Relaxed structures from a DFT study of Be on Al's site next to Ti on Al's site in AlN (P63mc)

They can include metastable forms, forms that only their symmetry keeps from distorting, and reference structures, such as a clean host or a free molecule. Many lattices were held, and may come from another functional. Learned potentials proposed many of the starting structures, and made any amorphous part.

A supercell with the defect (78 Al, 1 Be, 80 N and 1 Ti atoms, charge +1, net moment 1 μB), relaxed in HSE06:
160
Lattice="-12.4285 0 0 6.2142 -5.3817 9.9579 -1.5536 13.4542 0" pbc="T T T"
Al -12.457 1.824 0.007
Al -9.297 1.82 0.011
Al -6.207 1.797 0.003
Al -3.11 1.795 0.007
Al -10.878 4.493 0.003
Al -7.763 4.49 0.005
Al -4.66 4.485 0.007
Al -1.558 4.494 0.004
Al -12.431 7.173 0.002
Al -9.318 7.17 0.004
Al -6.213 7.176 0.009
Al -3.109 7.174 0.009
Al -10.865 9.827 0.006
Al -1.564 9.832 0.012
Al -7.763 9.862 0.003
Al -4.665 9.863 0.005
Al -9.286 12.566 0.01
Al -6.211 12.556 0.006
Al -3.141 12.567 0.012
N -10.941 -0.936 1.872
N -7.78 -0.901 1.901
N -4.645 -0.902 1.904
N -1.487 -0.937 1.908
N -9.333 1.781 1.901
N -6.213 1.788 1.901
N -3.093 1.778 1.904
N -0.002 1.798 1.896
N -10.879 4.489 1.901
N -7.769 4.48 1.905
N -4.656 4.484 1.906
N -1.553 4.49 1.902
N -9.321 7.175 1.904
N -6.214 7.174 1.91
N -3.102 7.195 1.908
N -0.007 7.197 1.901
N -10.873 9.864 1.896
N -7.767 9.865 1.903
N -4.662 9.866 1.903
N -1.555 9.946 1.908
Be -1.594 11.637 2.07
Al -10.898 0.894 2.489
Al -7.768 0.896 2.493
Al -4.654 0.893 2.491
Al -1.533 0.865 2.488
Al -9.328 3.588 2.49
Al -6.211 3.586 2.49
Al -3.1 3.581 2.49
Al -0.003 3.594 2.493
Al -10.881 6.288 2.488
Al -7.768 6.277 2.493
Al -4.654 6.284 2.492
Al -1.553 6.287 2.49
Al -9.319 8.968 2.491
Al -6.212 8.97 2.494
Al -3.094 9.005 2.487
Al -0.019 9.004 2.486
Al -10.887 11.644 2.489
Al -7.761 11.659 2.489
Al -4.626 11.655 2.487
N -9.323 -1.791 4.38
N -6.216 -1.792 4.388
N -3.111 -1.791 4.388
N -7.77 0.897 4.39
N -4.66 0.897 4.391
N -1.554 0.9 4.387
N 1.554 0.896 4.38
N -9.324 3.587 4.388
N -6.215 3.586 4.39
N -3.105 3.588 4.39
N 0 3.585 4.391
N -7.768 6.279 4.4
N -4.662 6.278 4.399
N -1.552 6.279 4.391
N 1.553 6.278 4.388
N -9.325 8.973 4.391
N -6.214 8.971 4.401
N -3.108 8.968 4.39
N 0.001 8.968 4.387
N 0 -1.792 4.634
Al -7.763 -0.895 4.976
Al -4.666 -0.895 4.976
Al -1.604 -0.866 4.994
Al 1.603 -0.867 4.999
Al -9.319 1.799 4.977
Al -6.214 1.792 4.979
Al -3.109 1.798 4.976
Al -0.002 1.794 4.982
Al -7.769 4.479 4.971
Al -4.66 4.478 4.971
Al -1.552 4.484 4.978
Al 1.552 4.484 4.978
Al -9.327 7.177 4.971
Al -6.214 7.176 4.974
Al -3.105 7.172 4.971
Al 0.003 7.171 4.975
Al -1.553 9.809 4.993
Al -7.773 9.87 4.973
Al -4.657 9.871 4.975
Al 1.55 9.866 4.98
N -6.219 -3.584 6.878
N -3.103 -3.584 6.88
N 0.001 -3.592 6.89
N 3.106 -3.585 6.879
N -7.772 -0.897 6.876
N -4.661 -0.897 6.878
N -1.557 -0.894 6.891
N 1.559 -0.894 6.892
N -6.216 1.792 6.88
N -3.105 1.792 6.878
N 0.002 1.792 6.88
N 3.104 1.792 6.877
N -7.769 4.478 6.876
N -4.66 4.478 6.878
N -1.552 4.484 6.88
N 1.554 4.484 6.88
N -9.326 7.178 6.876
N -6.213 7.176 6.901
N -3.102 7.177 6.878
N 0.001 7.177 6.877
Al -7.784 6.269 7.421
Al -4.645 6.268 7.427
Al -6.216 8.988 7.428
Al -6.217 -1.786 7.465
Al -3.112 -1.789 7.473
Al 0.001 -1.792 7.473
Al 3.113 -1.796 7.478
Al -7.77 0.898 7.468
Al -4.66 0.899 7.468
Al -1.552 0.905 7.476
Al 1.553 0.905 7.48
Al -6.215 3.583 7.463
Al -3.102 3.583 7.465
Al 0.001 3.588 7.469
Al 3.103 3.585 7.466
Al -1.547 6.277 7.465
Al 1.55 6.276 7.465
Al -3.109 8.969 7.47
Al 0.007 8.966 7.474
Al 3.103 8.971 7.464
N -7.796 6.264 9.349
N -4.663 -4.45 9.358
N -1.555 -4.485 9.371
N 1.556 -4.487 9.372
N 4.661 -4.486 9.368
N -6.217 -1.783 9.366
N -3.107 -1.786 9.372
N 0.001 -1.793 9.372
N 3.108 -1.794 9.375
N -4.661 0.902 9.37
N -1.55 0.898 9.374
N 1.554 0.898 9.377
N 4.658 0.902 9.369
N -6.216 3.592 9.368
N -3.101 3.583 9.367
N 0.001 3.586 9.37
N 3.103 3.585 9.369
N -4.633 6.263 9.358
N -1.547 6.276 9.369
N 1.551 6.276 9.368
Ti -6.218 7.174 9.92
